DFT results

Al-substituted 4H-SiC (P63mc, 2.08% of Si atoms replaced, dopant density 1.0×10²¹ cm⁻³) (charge-neutral periodic doping, hexagonal site bonded to 4 carbon atoms, cell fixed to the undoped r2SCAN lattice, dopant site symmetry 3m, no spin-orbit interaction) was studied in r²SCAN (remark: not checked against measurements; another form is close in energy, and other methods may prefer it), where its Fermi level below the valence band edge (undoped host with as many holes in jellium) equals 0.162 eV.
GaAs (F-43m) at a substitutional C doping level of 3.4×10²⁰ cm⁻³ (As-site dopant fraction x = 1.56%) (neutral dopants in a periodic supercell, undoped r2SCAN lattice parameters, without SOC) was studied in LAK on r2SCAN geometries (remark: not checked against measurements), where its Fermi level below the valence band edge (undoped host with as many holes in jellium) equals 0.141 eV.
Within r²SCAN, InAs (F-43m) at a substitutional Be doping level of 6.6×10²⁰ cm⁻³ (In-site dopant fraction x = 3.7%) (regular array of uncharged dopant atoms, r2SCAN+rVV10-optimized cell of the undoped host, spin-orbit effects omitted) (remark: not checked against measurements) is found to have a Fermi level below the valence band edge (undoped host with as many holes in rigid bands) of 0.203 eV and a density of states at the Fermi level (undoped host with as many holes in rigid bands) of 5e+21 per eV per cm³.
2H-WS2 (P63/mmc) with 6.25% of the S atoms replaced by As (2.3×10²¹ cm⁻³) (bulk layered material, ordered neutral dopants, lattice constants fixed at pristine r2SCAN+rVV10 values, SOC neglected) was studied in TASK on r2SCAN+rVV10 geometries (remark: not checked against measurements), where its Fermi level below the valence band edge (undoped host with as many holes in rigid bands) equals 0.754 eV and its density of states at the Fermi level (undoped host with as many holes in rigid bands) equals 9.5e+21 per eV per cm³.
Within LAK on r2SCAN geometries, Ga-doped Si (Fd-3m, 9.2×10²⁰ cm⁻³, 1.85 at.% substitutional Ga) (neutral dopants in a periodic supercell, undoped r2SCAN lattice parameters, without SOC) (remark: not checked against measurements) is found to have a Fermi level below the valence band edge of 0.283 eV and a Fermi level below the conduction band edge of 1.304 eV.
Within r²SCAN, B-substituted SiGe (F-43m, Ge-site dopant fraction 6.25%, dopant concentration 1.5×10²¹ cm⁻³) (chemically ordered alloy, periodic neutral impurities, r2SCAN lattice of the undoped host, spin-orbit coupling neglected) (remark: not checked against measurements) is found to have a Fermi level below the valence band edge (undoped host with as many holes in jellium) of 0.448 eV.
Within TASK on r2SCAN geometries, In-substituted SiGe (F-43m, Ge-site dopant fraction 6.25%, dopant concentration 1.5×10²¹ cm⁻³) (chemically ordered alloy, periodic neutral impurities, r2SCAN lattice of the undoped host, spin-orbit coupling neglected) (remark: not checked against measurements) is found to have a Fermi level below the valence band edge of 0.447 eV and a Fermi level below the conduction band edge of 1.380 eV.
Ge (Fd-3m) with Al on 0.463% of the Ge sites (2.0×10²⁰ cm⁻³) (periodic array of neutral dopants, at the undoped r2SCAN lattice, no spin-orbit coupling, conduction band edge taken at L) was studied in LAK on r2SCAN geometries (remark: not checked against measurements), where its Fermi level below the valence band edge equals 0.148 eV and its Fermi level below the conduction band edge equals 0.895 eV.
Within TASK on r2SCAN geometries, InP (F-43m) with Ge on 3.7% of the P sites (7.3×10²⁰ cm⁻³) (periodic array of neutral dopants, at the undoped r2SCAN+rVV10 lattice, no spin-orbit coupling) (remark: not checked against measurements) is found to have a Fermi level below the valence band edge (undoped host with as many holes in rigid bands) of 0.205 eV and a density of states at the Fermi level (undoped host with as many holes in rigid bands) of 5.5e+21 per eV per cm³.
Within TASK on r2SCAN+rVV10 geometries, 2H-WSe2 (P63/mmc) substitutionally doped with arsenic to 3.2×10²⁰ cm⁻³ (1% of the selenium sites) (bulk layered material, ordered neutral dopants, lattice constants fixed at pristine r2SCAN+rVV10 values, SOC neglected) (remark: not checked against measurements; the sampled k-points may miss some valleys) is found to have a Fermi level below the valence band edge of 0.185 eV and a Fermi level below the conduction band edge of 1.545 eV.
4H-SiC (P63mc) with Al on 6.25% of the Si sites (3.0×10²¹ cm⁻³) (periodic array of neutral dopants, site beside 4 C (hexagonal), at the undoped r2SCAN lattice, site symmetry 3m, no spin-orbit coupling) was studied in LAK on r2SCAN geometries (remark: not checked against measurements; another form is close in energy, and other methods may prefer it; the Fermi level is uncertain), where its Fermi level below the valence band edge equals 0.268 eV and its Fermi level below the conduction band edge equals 3.182 eV.
Within r²SCAN, Ge-substituted InAs (F-43m, As-site dopant fraction 6.25%, dopant concentration 1.1×10²¹ cm⁻³) (regular array of uncharged dopant atoms, r2SCAN+rVV10-optimized cell of the undoped host, spin-orbit effects omitted) (remark: not checked against measurements) is found to have a Fermi level below the valence band edge (undoped host with as many holes in rigid bands) of 0.282 eV and a density of states at the Fermi level (undoped host with as many holes in rigid bands) of 6.3e+21 per eV per cm³.
Si3Ge (space group P-4m2) with 4.17% of the Si atoms replaced by B (1.5×10²¹ cm⁻³) (ordered alloy, periodic array of neutral dopants, site beside 4 Si, at the undoped r2SCAN lattice, site symmetry -42m, no spin-orbit coupling) was studied in r²SCAN (remark: not checked against measurements; another form is close in energy, and other methods may prefer it), where its Fermi level below the valence band edge (undoped host with as many holes in rigid bands) equals 0.430 eV and its density of states at the Fermi level (undoped host with as many holes in rigid bands) equals 5.9e+21 per eV per cm³.
SiGe (F-43m) at a substitutional In doping level of 3.7×10²⁰ cm⁻³ (Ge-site dopant fraction x = 1.56%) (chemically ordered alloy, periodic neutral impurities, r2SCAN lattice of the undoped host, spin-orbit coupling neglected) was studied in r²SCAN (remark: not checked against measurements), where its Fermi level below the valence band edge (undoped host with as many holes in jellium) equals 0.190 eV.
SiGe (F-43m) at a substitutional In doping level of 8.7×10²⁰ cm⁻³ (Si-site dopant fraction x = 3.7%) (chemically ordered alloy, periodic neutral impurities, r2SCAN lattice of the undoped host, spin-orbit coupling neglected) was studied in LAK on r2SCAN geometries (remark: not checked against measurements), where its Fermi level below the valence band edge (undoped host with as many holes in rigid bands) equals 0.321 eV and its density of states at the Fermi level (undoped host with as many holes in rigid bands) equals 4.4e+21 per eV per cm³.
4H-SiC (P63mc) with B on 2.78% of the Si sites (1.3×10²¹ cm⁻³) (periodic array of neutral dopants, site beside 4 C (hexagonal), at the undoped r2SCAN lattice, site symmetry 3m, no spin-orbit coupling) was studied in r²SCAN (remark: not checked against measurements; another form is close in energy, and other methods may prefer it), where its Fermi level below the valence band edge equals 0.190 eV and its Fermi level below the conduction band edge equals 2.749 eV.
Within TASK on r2SCAN geometries, InP (F-43m) at a substitutional Cd doping level of 3.1×10²⁰ cm⁻³ (In-site dopant fraction x = 1.56%) (regular array of uncharged dopant atoms, r2SCAN+rVV10-optimized cell of the undoped host, spin-orbit effects omitted) (remark: not checked against measurements) is found to have a Fermi level below the valence band edge (undoped host with as many holes in jellium) of 0.116 eV.
InP (F-43m) at a substitutional Mg doping level of 3.1×10²⁰ cm⁻³ (In-site dopant fraction x = 1.56%) (regular array of uncharged dopant atoms, r2SCAN+rVV10-optimized cell of the undoped host, spin-orbit effects omitted) was studied in r²SCAN (remark: not checked against measurements), where its Fermi level below the valence band edge (undoped host with as many holes in rigid bands) equals 0.112 eV and its density of states at the Fermi level (undoped host with as many holes in rigid bands) equals 4.2e+21 per eV per cm³.
InAs (F-43m) at a substitutional C doping level of 6.6×10²⁰ cm⁻³ (As-site dopant fraction x = 3.7%) (regular array of uncharged dopant atoms, r2SCAN+rVV10-optimized cell of the undoped host, spin-orbit effects omitted) was studied in LAK on r2SCAN geometries (remark: not checked against measurements), where its Fermi level below the valence band edge equals 0.184 eV and its Fermi level below the conduction band edge equals 0.636 eV.
Within LAK on r2SCAN geometries, Si-substituted InAs (F-43m, As-site dopant fraction 6.25%, dopant concentration 1.1×10²¹ cm⁻³) (regular array of uncharged dopant atoms, r2SCAN+rVV10-optimized cell of the undoped host, spin-orbit effects omitted) (remark: not checked against measurements) is found to have a Fermi level below the valence band edge (undoped host with as many holes in jellium) of 0.271 eV.
Within LAK on r2SCAN geometries, GaAs (F-43m) at a substitutional Cd doping level of 3.4×10²⁰ cm⁻³ (Ga-site dopant fraction x = 1.56%) (neutral dopants in a periodic supercell, undoped r2SCAN lattice parameters, without SOC) (remark: not checked against measurements) is found to have a Fermi level below the valence band edge (undoped host with as many holes in rigid bands) of 0.141 eV and a density of states at the Fermi level (undoped host with as many holes in rigid bands) of 3.7e+21 per eV per cm³.
Within r2SCAN on r2SCAN+rVV10 geometries, 2H-MoS2:V (P63/mmc, [V] = 7.7×10²⁰ cm⁻³, 4.17% of Mo sites) (bulk layered material, ordered neutral dopants, lattice constants fixed at pristine r2SCAN+rVV10 values, SOC neglected) (remark: not checked against measurements) is found to have a Fermi level below the valence band edge (undoped host with as many holes in jellium) of 0.380 eV.
Si3Ge (P-4m2) with Ga on 6.25% of the Ge sites (7.5×10²⁰ cm⁻³) (ordered alloy, periodic array of neutral dopants, at the undoped r2SCAN lattice, no spin-orbit coupling) was studied in r²SCAN (remark: not checked against measurements), where its Fermi level below the valence band edge (undoped host with as many holes in rigid bands) equals 0.285 eV and its density of states at the Fermi level (undoped host with as many holes in rigid bands) equals 4.4e+21 per eV per cm³.
InP (F-43m) at a substitutional Be doping level of 6.1×10²⁰ cm⁻³ (In-site dopant fraction x = 3.12%) (regular array of uncharged dopant atoms, r2SCAN+rVV10-optimized cell of the undoped host, spin-orbit effects omitted) was studied in r²SCAN (remark: not checked against measurements), where its Fermi level below the valence band edge (undoped host with as many holes in jellium) equals 0.175 eV.